DFT results

formula  symmetry  system  functional  remark  formation energy [eV/atom]
SnGa2Te  I-42d, #122  -  PET-OMat-S (machine-learned potential)  -  -0.16
Ti3Zr3GeSi2  P-62m, #189  -  PET-MAD-S 1.6 (machine-learned potential)  -  -0.81
Ti4CSb2  I4/mmm, #139  -  HSE06 hybrid DFT  doubtful: it includes the strain energy of another functional's geometry  -0.65
Bi2HgHf6  P-62m, #189  -  r2SCAN+rVV10  -  -0.16
ordered In0.8Ga0.2As  I-4, #82  -  r2SCAN meta-GGA  -  -0.40
Pb4BaTe4S  Immm, #71  -  HSE06 hybrid DFT  -  -0.78
iridium trioxide  R-3c, #167  -  r2SCAN meta-GGA  -  -0.61
SnTiZrS6  R3, #146  two-dimensional (2D) nanosheet, 1 layer  r2SCAN+D3(BJ)  doubtful  -1.20
W5Ta2  C2/m, #12  -  PET-OMAD-S (machine-learned potential)  -  -0.07
In2CoZrHf5  Amm2, #38  -  PET-OMat-S (machine-learned potential)  -  -0.23
MgCdHg3Te5  Imm2  -  AM05  doubtful: it includes the strain energy of another functional's geometry  -0.34
RhFe2Ti  F-43m, #216  -  DFT (PBEsol)  -  -0.32
Ba2Ti2PN3  Imma  -  r2SCAN meta-GGA  -  -1.39
Nb4ScLu3Si4  I4mm, #107  -  PET-MAD-S 1.6 (machine-learned potential)  -  -0.69
Pb3SnSe4  P4/mmm  -  r2SCAN meta-GGA  -  -0.61
Ta4FePt  P4/mcc  -  DFT (PBEsol)  -  -0.31
SrLaPd2As2  Imm2  -  SevenNet-0 (machine-learned potential)  -  -1.13
Y3GeC  Cmcm  -  DFT-LDA  doubtful: it includes the strain energy of another functional's geometry  -0.60
Ca2Ag4Sn3Ge  Amm2  -  MS-PBEl  doubtful: it includes the strain energy of another functional's geometry  -0.35
ordered Al0.5Ga0.5SiO3  P31m, #157  -  LAK  -  -2.66
Rb2LiCoCl6  P-3m1  -  DFT (PBEsol)  -  -1.50
Hg3Pb3SeTe5  Cm, #8  -  DFT-LDA  doubtful: it includes the strain energy of another functional's geometry  -0.13
Rh3BSn  I4/mcm  -  PET-OMAD-S (machine-learned potential)  -  -0.46
PtK2Sb2  Cmcm, #63  -  DFT (PBEsol)  -  -0.43